Calculated properties

amorphous In-Zn-O with In:Zn = 2:1, O atom (bonded to 4 In; to 3 In without the defect; 2.45 Å from the defect) at an O vacancy holding one H (charge +1; as H on metal; the missing O was bonded to 3 In and 1 Zn; nearest metals In at 1.9 Å, In at 2.3 Å, In at 2.3 Å, Zn at 2.7 Å and In at 3.3 Å) by LAK on r²SCAN geometries (remark: such values missed their lab check; a learned potential made the glass) => nuclear quadrupole coupling constant C_Q of ¹⁷O 3.19 MHz
amorphous In-Ga-Zn oxide (In:Ga:Zn = 3:1:1), O atom (bonded to 3 In and 1 Zn at 2.16 to 2.27 Å), defect-free, quenched sample 7 by r²SCAN with semicore states (remark: such values missed their lab check; a learned potential made the glass) => nuclear quadrupole coupling constant C_Q of ¹⁷O 2.14 MHz
amorphous In-Ga-Zn oxide (In:Ga:Zn = 5:1:3), O atom (bonded to 2 In and 1 Ga; 2.61 Å from the defect) at an O vacancy holding one H (charge -1; as H on metal; the missing O was bonded to 4 In; nearest metals In at 1.8 Å, In at 1.9 Å, In at 2.1 Å, In at 2.8 Å and Ga at 3.7 Å) by LAK on r²SCAN geometries (remark: such values missed their lab check; a learned potential made the glass; it may ionize in a larger cell; metals trap two of the electrons, and in HSE06 such forms are almost never as stable as charge +1) => nuclear quadrupole coupling constant C_Q of ¹⁷O 5.47 MHz
amorphous In-Zn-O with In:Zn = 1:5, O atom (bonded to 2 In and 2 Zn; 2.83 Å from the defect) at interstitial H (charge +1; as a hydroxyl; nearest metals Zn at 2.4 Å, Zn at 2.5 Å, Zn at 2.5 Å, Zn at 2.6 Å and Zn at 2.6 Å) by HSE06 on r²SCAN geometries (remark: such values missed their lab check; a learned potential made the glass; includes a lasting rearrangement of the glass) => nuclear quadrupole coupling constant C_Q of ¹⁷O 3.94 MHz
amorphous mixed oxide of indium, gallium and zinc in the atomic proportions 2:1:1, O atom (bonded to 4 In; to 3 In and 1 Ga without the defect; 2.25 Å from the defect) at an O vacancy (charge +2; the missing O was bonded to 2 In and 1 Ga; nearest metals In at 2.0 Å, In at 2.3 Å, Ga at 2.5 Å, In at 3.1 Å and In at 3.4 Å) by r²SCAN (remark: such values missed their lab check; a learned potential made the glass; includes a lasting rearrangement of the glass) => nuclear quadrupole coupling constant C_Q of ¹⁷O -1.11 MHz, ηQ 0.85
amorphous In-Ga-O with In:Ga = 1:5, O atom (bonded to 1 In and 2 Ga; 3.82 Å from the defect) at interstitial H (charge -1; as H on metal; nearest metals Ga at 1.6 Å, In at 2.0 Å, In at 3.3 Å, Ga at 3.4 Å and Ga at 3.5 Å) by LAK on r²SCAN geometries (remark: such values missed their lab check; a learned potential made the glass; usually not the lowest form at this charge) => nuclear quadrupole coupling constant C_Q of ¹⁷O 4.37 MHz
amorphous In-Ga oxide (In:Ga = 2:1), O atom (bonded to 1 In and 2 Ga; 2.94 Å from the defect) at interstitial H (charge +1; as a hydroxyl; nearest metals In at 2.5 Å, Ga at 2.6 Å, In at 2.6 Å, Ga at 2.8 Å and In at 2.8 Å) by r²SCAN (remark: such values missed their lab check; a learned potential made the glass) => nuclear quadrupole coupling constant C_Q of ¹⁷O 6.46 MHz, ηQ 0.16
amorphous In-Ga-Zn oxide (In:Ga:Zn = 5:1:6), O atom (of a hydroxyl; neighbours In at 2.12 Å (which has 5 O), In at 2.14 Å (5 O), In at 2.63 Å (6 O); H at 0.991 Å; 0.99 Å from the defect) at interstitial H (charge +1; as a hydroxyl; nearest metals Ga at 2.6 Å, In at 2.7 Å, In at 2.8 Å, In at 2.9 Å and Zn at 3.3 Å) by r²SCAN (remark: such values missed their lab check; a learned potential made the glass; the sign means little, as η is near 1) => nuclear quadrupole coupling constant C_Q of ¹⁷O -5.63 MHz, ηQ 0.91
amorphous Ga-Zn-O with Ga:Zn = 5:1, O atom (bonded to 3 Ga; 3.43 Å from the defect) at an O vacancy (charge +2; the missing O was bonded to 2 Ga and 1 Zn; nearest metals Ga at 2.1 Å, Ga at 2.5 Å, Zn at 2.6 Å, Ga at 2.9 Å and Ga at 3.3 Å) by r²SCAN (remark: such values missed their lab check; a learned potential made the glass; includes a lasting rearrangement of the glass) => nuclear quadrupole coupling constant C_Q of ¹⁷O 5.49 MHz, ηQ 0.77
amorphous In-Zn-O with In:Zn = 1:3, O atom (bonded to 1 In and 3 Zn; 3.70 Å from the defect) at an O vacancy holding two H (charge 0; as two H on metals; the missing O was bonded to 4 Zn; nearest metals Zn at 1.7 Å, Zn at 2.0 Å, Zn at 2.5 Å, Zn at 3.1 Å and Zn at 3.4 Å) by r²SCAN (remark: such values missed their lab check; a learned potential made the glass; includes a lasting rearrangement of the glass) => nuclear quadrupole coupling constant C_Q of ¹⁷O 1.74 MHz, ηQ 0.82
amorphous Ga2O3, O atom (bonded to 3 Ga; 3.04 Å from the defect) at an O vacancy (charge +2; the missing O was bonded to 3 Ga; nearest metals Ga at 2.1 Å, Ga at 2.2 Å, Ga at 3.0 Å, Ga at 3.1 Å and Ga at 3.3 Å) by HSE06 on r²SCAN geometries (remark: such values missed their lab check; a learned potential made the glass) => nuclear quadrupole coupling constant C_Q of ¹⁷O 3.97 MHz
amorphous In-Zn-O with In:Zn = 5:1, O atom (bonded to 2 In and 1 Zn at 1.89 to 2.12 Å), pristine, quenched model 5 by r²SCAN with semicore states (remark: such values missed their lab check; a learned potential made the glass) => nuclear quadrupole coupling constant C_Q of ¹⁷O 5.01 MHz
amorphous In-Ga-O with In:Ga = 1:2, O atom (bonded to 3 Ga; 3.59 Å from the defect) at an O vacancy (charge +2; the missing O was bonded to 1 In and 2 Ga; nearest metals Ga at 2.0 Å, Ga at 2.3 Å, In at 2.5 Å, Ga at 2.9 Å and Ga at 3.1 Å) by r²SCAN (remark: such values missed their lab check; a learned potential made the glass; the sign means little, as η is near 1) => nuclear quadrupole coupling constant C_Q of ¹⁷O 5.24 MHz, ηQ 0.90
amorphous mixed oxide of indium, gallium and zinc in the atomic proportions 2:3:1, O atom (bonded to 1 In and 2 Ga; to 2 In and 2 Ga without the defect; 3.36 Å from the defect) at an O vacancy (charge +2; the missing O was bonded to 2 In and 2 Ga; nearest metals Ga at 2.2 Å, In at 2.4 Å, In at 2.5 Å, Ga at 3.0 Å and Ga at 3.3 Å) by HSE06 on r²SCAN geometries (remark: such values missed their lab check; a learned potential made the glass) => nuclear quadrupole coupling constant C_Q of ¹⁷O -2.77 MHz
amorphous mixed oxide of indium, gallium and zinc in the atomic proportions 2:1:3, O atom (bonded to 1 In and 3 Zn; to 4 Zn without the defect; 3.55 Å from the defect) at an O vacancy (charge +2; the missing O was bonded to 1 Ga and 2 Zn; nearest metals Zn at 2.0 Å, Ga at 2.4 Å, Zn at 2.7 Å, Zn at 2.8 Å and Ga at 3.3 Å) by r²SCAN (remark: such values missed their lab check; a learned potential made the glass; includes a lasting rearrangement of the glass) => nuclear quadrupole coupling constant C_Q of ¹⁷O 3.18 MHz, ηQ 0.70
amorphous In-Ga-O with In:Ga = 1:1, O atom (of a hydroxyl; neighbours In at 2.11 Å (which has 5 O), In at 2.12 Å (6 O); H at 0.973 Å; 0.97 Å from the defect) at interstitial H (charge +1; as a hydroxyl; nearest metals In at 2.7 Å, In at 2.7 Å, In at 2.8 Å, Ga at 3.0 Å and Ga at 3.4 Å) by r²SCAN (remark: such values missed their lab check; a learned potential made the glass; the sign means little, as η is near 1) => nuclear quadrupole coupling constant C_Q of ¹⁷O -5.61 MHz, ηQ 0.91
amorphous Ga-Zn-O with Ga:Zn = 1:5, O atom (bonded to 1 Ga and 3 Zn at 1.83 to 2.27 Å), pristine, quenched model 6 by r²SCAN with semicore states (remark: such values missed their lab check; a learned potential made the glass) => nuclear quadrupole coupling constant C_Q of ¹⁷O -3.83 MHz
amorphous mixed oxide of indium, gallium and zinc in the atomic proportions 3:2:1, O atom (bonded to 1 In and 2 Ga; 2.75 Å from the defect) at interstitial H (charge -1; as H on metal; nearest metals In at 1.8 Å, Ga at 2.0 Å, Zn at 2.0 Å, Ga at 2.8 Å and Ga at 3.1 Å) by r²SCAN (remark: such values missed their lab check; a learned potential made the glass; usually not the lowest form at this charge) => nuclear quadrupole coupling constant C_Q of ¹⁷O 6.29 MHz, ηQ 0.05
amorphous mixed oxide of indium, gallium and zinc in the atomic proportions 4:1:1, O atom (bonded to 4 In; to 3 In without the defect; 3.14 Å from the defect) at interstitial H (charge +1; as a hydroxyl; nearest metals Ga at 2.7 Å, In at 2.7 Å, In at 2.8 Å, In at 2.9 Å and In at 3.0 Å) by HSE06 on r²SCAN geometries (remark: such values missed their lab check; a learned potential made the glass; includes a lasting rearrangement of the glass) => nuclear quadrupole coupling constant C_Q of ¹⁷O 2.58 MHz
low-density amorphous InGaZnO4 (5.24 g/cm³), O atom (bonded to 1 In, 1 Ga and 1 Zn; 3.48 Å from the defect) at an O vacancy with one H 3.7 Å away (charge -1; as H on metal; the missing O was bonded to 1 In and 2 Zn; the metals nearest to the vacant site are In at 1.7 Å, Zn at 1.8 Å, Zn at 1.9 Å, Zn at 2.5 Å and Zn at 3.2 Å) by HSE06 on r²SCAN geometries (remark: such values missed their lab check; a learned potential made the glass; metals trap two of the electrons, and in HSE06 such forms are almost never as stable as charge +1) => nuclear quadrupole coupling constant C_Q of ¹⁷O 5.70 MHz
amorphous mixed oxide of indium, gallium and zinc in the atomic proportions 1:1:4, O atom (bonded to 4 Zn; 3.17 Å from the defect) at an O vacancy with one H 2.1 Å away (charge -1; as H on metal; the missing O was bonded to 1 Ga and 2 Zn; the metals nearest to the vacant site are Ga at 1.5 Å, Zn at 1.6 Å, Zn at 1.9 Å, Ga at 3.3 Å and Zn at 3.4 Å) by r²SCAN (remark: such values missed their lab check; a learned potential made the glass; it may ionize in a larger cell; metals trap two of the electrons, and in HSE06 such forms are almost never as stable as charge +1) => nuclear quadrupole coupling constant C_Q of ¹⁷O 1.37 MHz, ηQ 0.20
amorphous In-Zn-O with In:Zn = 1:2, O atom (bonded to 3 Zn at 1.87 to 1.92 Å), pristine, quenched model 5 by r²SCAN with semicore states (remark: such values missed their lab check; a learned potential made the glass) => nuclear quadrupole coupling constant C_Q of ¹⁷O 2.42 MHz
amorphous mixed oxide of indium, gallium and zinc in the atomic proportions 1:4:1, O atom (bonded to 2 Ga and 1 Zn; 3.69 Å from the defect) at an O vacancy holding one H (charge -1; as H on metal; the missing O was bonded to 1 In, 1 Ga and 1 Zn; nearest metals Zn at 2.2 Å, Ga at 2.2 Å, In at 2.5 Å, Ga at 2.8 Å and Zn at 3.1 Å) by r²SCAN (remark: such values missed their lab check; a learned potential made the glass; it may ionize in a larger cell; metals trap two of the electrons, and in HSE06 such forms are almost never as stable as charge +1) => nuclear quadrupole coupling constant C_Q of ¹⁷O 6.18 MHz, ηQ 0.31
amorphous mixed oxide of indium, gallium and zinc in the atomic proportions 1:1:2, O atom (bonded to 2 In and 2 Zn; 2.73 Å from the defect) at interstitial H (charge -1; as H on metal; nearest metals Zn at 1.7 Å, Zn at 1.8 Å, Zn at 2.8 Å, Zn at 3.0 Å and In at 3.0 Å) by HSE06 on r²SCAN geometries (remark: such values missed their lab check; a learned potential made the glass; usually not the lowest form at this charge) => nuclear quadrupole coupling constant C_Q of ¹⁷O -2.42 MHz